Simulation summary

Within HSEsol+SOC, Y3GaO (Cmcm) is found to have a calculated Eg of 0.00 eV. Within HSE06, BaSn2Ge2 (I4/mmm) is found to have a calculated Eg of 0.00 eV.